Ba₃CoC₃N₃ in P6₃/m, No. 176
functional: r2SCAN with spin–orbit coupling
remark: The undoped crystal's own electrons and holes change the coefficient by 10 μV/K or more up to 10¹⁸ per cm³ at 600 K and up to 10¹⁹ at 900 K, and the second set's often at heavier doping and lower temperature too. Those values hang on the gap, and on giving electrons and holes the same relaxation time. r2SCAN usually makes a gap too narrow. HSE06 gives these bands a gap of 1.18 eV
intrinsic carrier concentration ni at T = 600 K: 1.1e+17 cm⁻³
intrinsic carrier concentration ni at T = 900 K: 2.6e+18 cm⁻³

Ba2SnSbP in P21/m
functional: r2SCAN with spin–orbit coupling
remark: The undoped crystal's own electrons and holes change the coefficient by 10 μV/K or more up to 10¹⁹ per cm³ at 300 K, up to 10²⁰ at 600 K and up to 10²⁰ at 900 K, and the second set's often at heavier doping and lower temperature too. Those values, of which some even have their sign reversed, hang on the gap, and on giving electrons and holes the same relaxation time. r2SCAN usually makes a gap too narrow. HSE06 gives these bands a gap of 0.23 eV
intrinsic carrier concentration ni at T = 300 K: 2.5e+18 cm⁻³
intrinsic carrier concentration ni at T = 600 K: 1.5e+19 cm⁻³
intrinsic carrier concentration ni at T = 900 K: 3.5e+19 cm⁻³

SrZnSn in P63/mmc
functional: r2SCAN with spin–orbit coupling
remark: The undoped crystal's own electrons and holes change the coefficient by 10 μV/K or more up to 10²⁰ per cm³ at 300 K, up to 10²⁰ at 600 K and up to 10²⁰ at 900 K, and the second set's often at heavier doping and lower temperature too. Those values, of which some even have their sign reversed, hang on the overlap, and on giving electrons and holes the same relaxation time. r2SCAN can close a real gap. HSE06 gives these bands no gap
intrinsic carrier concentration ni at T = 300 K: 1.8e+20 cm⁻³
intrinsic carrier concentration ni at T = 600 K: 2.2e+20 cm⁻³
intrinsic carrier concentration ni at T = 900 K: 2.9e+20 cm⁻³

wurtzite CuI in P63mc
functional: r2SCAN with spin–orbit coupling
intrinsic carrier concentration ni at T = 900 K: 1.1e+15 cm⁻³

SnCaS₂ in P2₁/m, No. 11
functional: HSE06 with spin–orbit coupling
intrinsic carrier concentration ni at T = 600 K: 5.7e+15 cm⁻³
intrinsic carrier concentration ni at T = 900 K: 1.5e+17 cm⁻³

Sn₃Bi₂Te₂S₄ in R3̄m, No. 166
functional: r2SCAN with spin–orbit coupling
remark: The undoped crystal's own electrons and holes change the coefficient by 10 μV/K or more up to 10¹⁹ per cm³ at 300 K, up to 10²⁰ at 600 K and up to 10²⁰ at 900 K, and the second set's often at heavier doping and lower temperature too. Those values hang on the gap, and on giving electrons and holes the same relaxation time. r2SCAN usually makes a gap too narrow. HSE06 gives these bands a gap of 0.12 eV
intrinsic carrier concentration ni at T = 300 K: 3.7e+18 cm⁻³
intrinsic carrier concentration ni at T = 600 K: 1.8e+19 cm⁻³
intrinsic carrier concentration ni at T = 900 K: 4.6e+19 cm⁻³

NaCl-type terbium nitride
functional: r2SCAN with spin–orbit coupling
remark: The undoped crystal's own electrons and holes change the coefficient by 10 μV/K or more up to 10¹⁹ per cm³ at 600 K and up to 10²⁰ at 900 K, and the second set's often at heavier doping and lower temperature too. Those values, of which some even have their sign reversed, hang on the gap, and on giving electrons and holes the same relaxation time. r2SCAN usually makes a gap too narrow. In the DFT code and without spin-orbit coupling, HSE06 gives these bands a gap of 0.79 eV
intrinsic carrier concentration ni at T = 300 K: 3.4e+16 cm⁻³
intrinsic carrier concentration ni at T = 600 K: 2.2e+18 cm⁻³
intrinsic carrier concentration ni at T = 900 K: 1.2e+19 cm⁻³

Zn2Si2As3P in C2
functional: HSE06 with spin–orbit coupling
intrinsic carrier concentration ni at T = 900 K: 1.2e+15 cm⁻³

HgAg₂GeTe₃Se in Cm, No. 8
functional: HSE06 with spin–orbit coupling
intrinsic carrier concentration ni at T = 300 K: 1.3e+15 cm⁻³
intrinsic carrier concentration ni at T = 600 K: 2.1e+17 cm⁻³
intrinsic carrier concentration ni at T = 900 K: 1.9e+18 cm⁻³

InAgP₂Se₆ in P3̄1c, No. 163
functional: r2SCAN with spin–orbit coupling
remark: The undoped crystal's own electrons and holes change the coefficient by 10 μV/K or more up to 10¹⁹ per cm³ at 900 K, and the second set's often at heavier doping and lower temperature too. Those values hang on the gap, and on giving electrons and holes the same relaxation time. r2SCAN usually makes a gap too narrow. HSE06 gives these bands a gap of 1.42 eV
intrinsic carrier concentration ni at T = 600 K: 8.5e+15 cm⁻³
intrinsic carrier concentration ni at T = 900 K: 3.5e+17 cm⁻³

HgGaSbTe in R3m
functional: r2SCAN with spin–orbit coupling
remark: The undoped crystal's own electrons and holes change the coefficient by 10 μV/K or more up to 10¹⁸ per cm³ at 300 K, up to 10¹⁹ at 600 K and up to 10²⁰ at 900 K, and the second set's often at heavier doping and lower temperature too. Those values, of which some even have their sign reversed, hang on the gap, and on giving electrons and holes the same relaxation time. r2SCAN can close a real gap. HSE06 gives these bands a gap of 0.01 eV
intrinsic carrier concentration ni at T = 300 K: 7.3e+17 cm⁻³
intrinsic carrier concentration ni at T = 600 K: 3.4e+18 cm⁻³
intrinsic carrier concentration ni at T = 900 K: 9.7e+18 cm⁻³

W₃Ca₂O₈ in Cm, No. 8
functional: r2SCAN+U with spin–orbit coupling
intrinsic carrier concentration ni at T = 900 K: 3e+16 cm⁻³

cadmium selenide in R3m, No. 160
functional: r2SCAN with spin–orbit coupling
remark: The undoped crystal's own electrons and holes change the coefficient by 10 μV/K or more up to 10¹⁸ per cm³ at 900 K, and the second set's often at heavier doping and lower temperature too. Those values hang on the gap, and on giving electrons and holes the same relaxation time. r2SCAN usually makes a gap too narrow. HSE06 gives these bands a gap of 1.44 eV
intrinsic carrier concentration ni at T = 600 K: 8.9e+14 cm⁻³
intrinsic carrier concentration ni at T = 900 K: 4.6e+16 cm⁻³

BiZnO3 in R3
functional: HSE06 with spin–orbit coupling
intrinsic carrier concentration ni at T = 900 K: 3.9e+16 cm⁻³

GaInZnTe₂Se₂ in P1, No. 1
functional: HSE06 with spin–orbit coupling
intrinsic carrier concentration ni at T = 900 K: 5e+14 cm⁻³

CuAuTeSe3 in P21/m
functional: r2SCAN with spin–orbit coupling
remark: The undoped crystal's own electrons and holes change the coefficient by 10 μV/K or more up to 10¹⁹ per cm³ at 300 K, up to 10²⁰ at 600 K and up to 10²⁰ at 900 K, and the second set's often at heavier doping and lower temperature too. Those values, of which some even have their sign reversed, hang on the gap, and on giving electrons and holes the same relaxation time. r2SCAN usually makes a gap too narrow. HSE06 gives these bands a gap of 0.37 eV
intrinsic carrier concentration ni at T = 300 K: 4.9e+18 cm⁻³
intrinsic carrier concentration ni at T = 600 K: 2.2e+19 cm⁻³
intrinsic carrier concentration ni at T = 900 K: 5.4e+19 cm⁻³

BiSb₃Te₆ in Cm, No. 8
functional: r2SCAN with spin–orbit coupling
remark: The undoped crystal's own electrons and holes change the coefficient by 10 μV/K or more up to 10¹⁸ per cm³ at 300 K, up to 10¹⁹ at 600 K and up to 10²⁰ at 900 K, and the second set's often at heavier doping and lower temperature too. Those values hang on the gap, and on giving electrons and holes the same relaxation time. r2SCAN usually makes a gap too narrow. HSE06 gives these bands a gap of 0.12 eV
intrinsic carrier concentration ni at T = 300 K: 1e+18 cm⁻³
intrinsic carrier concentration ni at T = 600 K: 1.1e+19 cm⁻³
intrinsic carrier concentration ni at T = 900 K: 3.5e+19 cm⁻³

Rh₃HfB in Pm3̄m, No. 221
functional: r2SCAN with spin–orbit coupling
remark: The undoped crystal's own electrons and holes change the coefficient by 10 μV/K or more up to 10²⁰ per cm³ at 300 K, up to 10²¹ at 600 K and up to 10²¹ at 900 K, and the second set's often at heavier doping and lower temperature too. Those values, of which some even have their sign reversed, hang on the gap, and on giving electrons and holes the same relaxation time. r2SCAN usually makes a gap too narrow. HSE06 gives these bands a gap of 0.11 eV
intrinsic carrier concentration ni at T = 300 K: 1.6e+19 cm⁻³
intrinsic carrier concentration ni at T = 600 K: 5.8e+19 cm⁻³
intrinsic carrier concentration ni at T = 900 K: 1.3e+20 cm⁻³

Ga₄CdSb₄S in R3m, No. 160
functional: HSE06 with spin–orbit coupling
intrinsic carrier concentration ni at T = 300 K: 3e+13 cm⁻³
intrinsic carrier concentration ni at T = 600 K: 2.2e+16 cm⁻³
intrinsic carrier concentration ni at T = 900 K: 3e+17 cm⁻³

copper germanium telluride in Imm2, No. 44
functional: r2SCAN with spin–orbit coupling
remark: The undoped crystal's own electrons and holes change the coefficient by 10 μV/K or more up to 10²¹ per cm³ at 300 K, up to 10²¹ at 600 K and up to 10²¹ at 900 K, and the second set's often at heavier doping and lower temperature too. Those values, of which some even have their sign reversed, hang on the overlap, and on giving electrons and holes the same relaxation time. r2SCAN can close a real gap
intrinsic carrier concentration ni at T = 300 K: 3.2e+20 cm⁻³
intrinsic carrier concentration ni at T = 600 K: 3.6e+20 cm⁻³
intrinsic carrier concentration ni at T = 900 K: 4.3e+20 cm⁻³

Al₂CaSi₂ in P3̄m1, No. 164
functional: r2SCAN with spin–orbit coupling
remark: The undoped crystal's own electrons and holes change the coefficient by 10 μV/K or more up to 10²⁰ per cm³ at 300 K, up to 10²⁰ at 600 K and up to 10²¹ at 900 K, and the second set's often at heavier doping and lower temperature too. Those values, of which some even have their sign reversed, hang on the overlap, and on giving electrons and holes the same relaxation time. r2SCAN can close a real gap. HSE06 gives these bands no gap
intrinsic carrier concentration ni at T = 300 K: 2e+20 cm⁻³
intrinsic carrier concentration ni at T = 600 K: 2.4e+20 cm⁻³
intrinsic carrier concentration ni at T = 900 K: 3e+20 cm⁻³

Ba2ZrTiS6 in R-3m
functional: r2SCAN with spin–orbit coupling
remark: The undoped crystal's own electrons and holes change the coefficient by 10 μV/K or more up to 10¹⁸ per cm³ at 300 K, up to 10¹⁹ at 600 K and up to 10²⁰ at 900 K, and the second set's often at heavier doping and lower temperature too. Those values, of which some even have their sign reversed, hang on the gap, and on giving electrons and holes the same relaxation time. r2SCAN usually makes a gap too narrow. HSE06 gives these bands a gap of 0.64 eV
intrinsic carrier concentration ni at T = 300 K: 3e+17 cm⁻³
intrinsic carrier concentration ni at T = 600 K: 5.5e+18 cm⁻³
intrinsic carrier concentration ni at T = 900 K: 2.3e+19 cm⁻³

berndtite (tin disulfide) in P3̄m1, No. 164
functional: r2SCAN with spin–orbit coupling
intrinsic carrier concentration ni at T = 900 K: 9.2e+15 cm⁻³

lisiguangite (PtCuBiS₃)
functional: r2SCAN with spin–orbit coupling
remark: The undoped crystal's own electrons and holes change the coefficient by 10 μV/K or more up to 10¹⁹ per cm³ at 600 K and up to 10²⁰ at 900 K, and the second set's often at heavier doping and lower temperature too. Those values, of which some even have their sign reversed, hang on the gap, and on giving electrons and holes the same relaxation time. r2SCAN usually makes a gap too narrow. HSE06 gives these bands a gap of 0.96 eV
intrinsic carrier concentration ni at T = 300 K: 4.4e+15 cm⁻³
intrinsic carrier concentration ni at T = 600 K: 1.7e+18 cm⁻³
intrinsic carrier concentration ni at T = 900 K: 2e+19 cm⁻³

SnP3 in R-3m
functional: HSE06 with spin–orbit coupling
intrinsic carrier concentration ni at T = 300 K: 2.7e+21 cm⁻³
intrinsic carrier concentration ni at T = 600 K: 2.7e+21 cm⁻³
intrinsic carrier concentration ni at T = 900 K: 2.7e+21 cm⁻³

AlZnSbTe in R3m, No. 160
functional: HSE06 with spin–orbit coupling
intrinsic carrier concentration ni at T = 900 K: 4.7e+14 cm⁻³

LaPdScSe3 in P21/m
functional: HSE06 with spin–orbit coupling
intrinsic carrier concentration ni at T = 300 K: 2e+17 cm⁻³
intrinsic carrier concentration ni at T = 600 K: 4.7e+18 cm⁻³
intrinsic carrier concentration ni at T = 900 K: 1.8e+19 cm⁻³

SnHgCu₂SeS₃ in Cm, No. 8
functional: HSE06 with spin–orbit coupling
intrinsic carrier concentration ni at T = 600 K: 4.3e+16 cm⁻³
intrinsic carrier concentration ni at T = 900 K: 6.8e+17 cm⁻³

InCu₄Dy in F4̄3m, No. 216
functional: r2SCAN with spin–orbit coupling
remark: The undoped crystal's own electrons and holes change the coefficient by 10 μV/K or more up to 10²¹ per cm³ at 300 K, up to 10²¹ at 600 K and up to 10²¹ at 900 K, and the second set's often at heavier doping and lower temperature too. Those values hang on the overlap, and on giving electrons and holes the same relaxation time. r2SCAN can close a real gap. In the DFT code and without spin-orbit coupling, HSE06 gives these bands no gap
intrinsic carrier concentration ni at T = 300 K: 9.8e+19 cm⁻³
intrinsic carrier concentration ni at T = 600 K: 1.3e+20 cm⁻³
intrinsic carrier concentration ni at T = 900 K: 1.9e+20 cm⁻³

half-Heusler titanium nickel tin
functional: r2SCAN with spin–orbit coupling
remark: The undoped crystal's own electrons and holes change the coefficient by 10 μV/K or more up to 10¹⁹ per cm³ at 600 K and up to 10²⁰ at 900 K, and the second set's often at heavier doping and lower temperature too. Those values, of which some even have their sign reversed, hang on the gap, and on giving electrons and holes the same relaxation time. HSE06 gives these bands a gap of 0.60 eV
intrinsic carrier concentration ni at T = 300 K: 3.9e+15 cm⁻³
intrinsic carrier concentration ni at T = 600 K: 2e+18 cm⁻³
intrinsic carrier concentration ni at T = 900 K: 2.1e+19 cm⁻³

SrGeSe₂ in Pmc2₁, No. 26
functional: r2SCAN with spin–orbit coupling
remark: The undoped crystal's own electrons and holes change the coefficient by 10 μV/K or more up to 10¹⁸ per cm³ at 900 K, and the second set's often at heavier doping and lower temperature too. Those values hang on the gap, and on giving electrons and holes the same relaxation time. r2SCAN usually makes a gap too narrow. HSE06 gives these bands a gap of 1.07 eV
intrinsic carrier concentration ni at T = 600 K: 7.5e+15 cm⁻³
intrinsic carrier concentration ni at T = 900 K: 2.9e+17 cm⁻³

MoZnN₂ in P6₃/mmc, No. 194
functional: HSE06 with spin–orbit coupling
intrinsic carrier concentration ni at T = 600 K: 6.9e+15 cm⁻³
intrinsic carrier concentration ni at T = 900 K: 3e+17 cm⁻³